DFT results

formula; system; theory; remark; result
[NbO(OH)₃(H₂O)₂] dissolved in water; distorted coordination octahedron, total spin 0; B3LYP-D4/C-PCM with no outer waters; -; highest ν_harm 3841 cm^-1
(0001) face of beta-Si₃N₄ carrying 6.0 NH₂ sites and 6.0 NH sites per nm²; band of the rock of NH2 bonded to Si (7 modes per cell) at the reacting site before the step N-H* + MoCl5 → N-MoCl4* + HCl, in-plane cell area of 1.5 nm²; r2SCAN+rVV10; not checked against measurements; infrared intensity per cell for polarization perpendicular to the surface 7.7 km/mol